Simulation summary

ZnAl₂S₄ (zinc thioaluminate) (space group I-4), (110) surface plane, terminated by a half layer of AlS₂, with ZnAlS₂ beneath, from the bulk band edges by HSE -> ionization potential 8.00 eV
GeNTe (space group C2/m), (023) surface, ending in N over half a plane of Te and N, from the bulk band edges by r2SCAN+rVV10 -> ionization potential 4.27 eV
Cu₂SiSeS₂ (100) (space group Imm2), Cu₂SiSeS₂-terminated, with Cu₂SiSeS₂ beneath, from the bulk band edges by HSE -> ionization potential 5.62 eV
Ag₂InBSe₄ (102) (space group I-4), Se-terminated, with Ag₂InBSe₂ beneath, from the bulk band edges by r²SCAN -> ionization potential 5.59 eV